Computed values

With r2SCAN shifted to the HSE06 gap + SOC, we obtain for tetragonal Rb2TeI6 a n(0) of 2.55, a high-frequency relative permittivity of 6.52, a refractive index at 589 nm of 3.62, a birefringence Δn at long wavelengths of 0.073, a birefringence value (Δn) at λ = 589 nm of 0.313 and an absorption threshold for vertical transitions at α = 1 μm⁻¹ of 2.03 eV.
With r2SCAN+rVV10 shifted to the HSE06 gap, we obtain for ZnIn2Te2S2 (No. 1) a n(0) of 2.69, a high-frequency relative permittivity of 7.26, a refractive index at 589 nm of 3.06, a birefringence Δn at long wavelengths of 0.140, a birefringence value (Δn) at λ = 589 nm of 0.205 and an absorption threshold for vertical transitions at α = 1 μm⁻¹ of 1.90 eV.
Calculations on OsO4 (No. 121) with r2SCAN+rVV10 shifted to the HSE06 gap yield a n(0) of 2.10, a high-frequency relative permittivity of 4.41, a refractive index at 589 nm of 2.18, a birefringence Δn at long wavelengths of 0.009, a birefringence value (Δn) at λ = 589 nm of 0.010 and an Abbe value of 20.
Calculations on LiBr·H2O (Cmcm) with r2SCAN shifted to the HSE06 gap yield a n(0) of 1.69, a high-frequency relative permittivity of 2.85, a refractive index at 589 nm of 1.71, a birefringence Δn at long wavelengths of 0.029, a birefringence value (Δn) at λ = 589 nm of 0.028 and an Abbe value of 42.
With r2SCAN shifted to the HSE06 gap, we obtain for NaSr3RuO6 (No. 167) a n(0) of 2.10, a high-frequency relative permittivity of 4.39, a refractive index at 589 nm of 2.22, a birefringence Δn at long wavelengths of 0.006, a birefringence value (Δn) at λ = 589 nm of 0.006 and an Abbe value of 9.0.
With r2SCAN+rVV10 shifted to the HSE06 gap, we obtain for orthorhombic perovskite CsCaI3 a n(0) of 1.85, a high-frequency relative permittivity of 3.43, a refractive index at 589 nm of 1.90, a birefringence Δn at long wavelengths of 0.006, a birefringence value (Δn) at λ = 589 nm of 0.006 and an Abbe value of 26.
Calculations on C14H13BrO4 (No. 2) with r2SCAN+rVV10 shifted to the HSE06 gap yield a n(0) of 1.78, a high-frequency relative permittivity of 3.17, a refractive index at 589 nm of 1.84, a birefringence Δn at long wavelengths of 0.409, a birefringence value (Δn) at λ = 589 nm of 0.500 and an Abbe value of 17.
Calculations on LiTlSrCl4 (P21/m) with r2SCAN shifted to the HSE06 gap + SOC yield a n(0) of 1.81, a high-frequency relative permittivity of 3.27, a refractive index at 589 nm of 1.85, a birefringence Δn at long wavelengths of 0.049, a birefringence value (Δn) at λ = 589 nm of 0.053 and an Abbe value of 30.
Calculations on Ba4HfO6 (No. 167) with r2SCAN shifted to the HSE06 gap yield a n(0) of 1.96, a high-frequency relative permittivity of 3.84, a refractive index at 589 nm of 2.00, a birefringence Δn at long wavelengths of 0.032, a birefringence value (Δn) at λ = 589 nm of 0.035 and an Abbe value of 34.
Calculations on RbCoO2 (I-42d) with r2SCAN+U shifted to the HSE06 gap yield a n(0) of 1.99, a high-frequency relative permittivity of 3.96, a refractive index at 589 nm of 2.11, a birefringence Δn at long wavelengths of 0.067, a birefringence value (Δn) at λ = 589 nm of 0.056 and an Abbe value of 8.7.
With r2SCAN+rVV10 shifted to the HSE06 gap, we obtain for Zr6CBr12 (R-3) a n(0) of 2.94, a high-frequency relative permittivity of 8.62, a refractive index at 589 nm of 2.54, a birefringence Δn at long wavelengths of 0.015, a birefringence value (Δn) at λ = 589 nm of 0.313 and an absorption threshold for vertical transitions at α = 1 μm⁻¹ of 0.93 eV.
With r2SCAN shifted to the HSE06 gap, we obtain for Ge3Sb4O12 (No. 220) a n(0) of 1.94, a high-frequency relative permittivity of 3.76, a refractive index at 589 nm of 1.99, an Abbe value of 28, an absorption threshold for vertical transitions at α = 1 μm⁻¹ of 4.83 eV and a calculated onset energy in excess of the band gap Eg of 0.03 eV.
With r2SCAN+rVV10 shifted to the HSE06 gap, we obtain for C4H14F5InN2 (No. 72) a n(0) of 1.51, a high-frequency relative permittivity of 2.27, a refractive index at 589 nm of 1.52, a birefringence Δn at long wavelengths of 0.005, a birefringence value (Δn) at λ = 589 nm of 0.005 and an Abbe value of 81.
With r2SCAN+rVV10 shifted to the HSE06 gap, we obtain for C16H18ClNO2 (No. 4) a n(0) of 1.72, a high-frequency relative permittivity of 2.97, a refractive index at 589 nm of 1.76, a birefringence Δn at long wavelengths of 0.223, a birefringence value (Δn) at λ = 589 nm of 0.246 and an Abbe value of 29.
Calculations on SrCd(OH)2Cl2 (P3m1) with r2SCAN+rVV10 shifted to the HSE06 gap yield a n(0) of 1.75, a high-frequency relative permittivity of 3.05, a refractive index at 589 nm of 1.77, a birefringence Δn at long wavelengths of 0.014, a birefringence value (Δn) at λ = 589 nm of 0.018 and an Abbe value of 42.
Calculations on Li5Cu3O6 (P1) with r2SCAN shifted to the HSE06 gap yield a n(0) of 2.24, a high-frequency relative permittivity of 5.01, a refractive index at 589 nm of 2.96, a birefringence Δn at long wavelengths of 1.042, a birefringence value (Δn) at λ = 589 nm of 2.627 and an absorption threshold for vertical transitions at α = 1 μm⁻¹ of 2.00 eV.